With PBEsol, we obtain for MoTi (Cmmm) a unit-cell parameter a of 3.133 Å, a unit cell dimension b of 4.625 Å, a cell parameter along the c axis of 4.246 Å, a mass per unit volume of 7.763 g/cm³, an average distance from each atom to its closest neighbor of 2.639 Å and a separation of the closest pair of atoms of 2.639 Å.
With PBE, we obtain for a neutral Pd-on-Ge antisite defect in Pd₂SrGe₂ (I4/mmm) (25-atom cell, from the pure elements) a ΔE_f of 0.53 eV.
Calculations on half-Heusler NiHfSi with PBEsol yield a unit-cell parameter a of 5.720 Å, a mass per unit volume of 9.413 g/cm³, an average distance from each atom to its closest neighbor of 2.477 Å and an average distance from Si to its 4 nearest neighbors of 2.477 Å.
Calculations on the (112̄0) AlCdTi₄C₂ surface (P6̄m2) (7.6 Å film) with PBEsol yield an E_surf of 2.47 J/m^2.